Task: estimate the r²SCAN on HSE06 geometries result for a copper–calcium defect pair (Cu_i–Ca_Hf) in monoclinic hafnium dioxide (space group P2_1/c) (charge +2, spin 1/2, about C1 symmetry, nucleus: Hf with 7 O at 2.05 to 2.21 Å, 3.54 Å from the atom with the most spin, mean of 2 alike) (remark: the isotropic part lacks core polarization).
Answer: isotropic ¹⁷⁷Hf hyperfine coupling a -10.5 MHz and axial ¹⁷⁷Hf hyperfine coupling b (A∥ = a + 2b) 0.41 MHz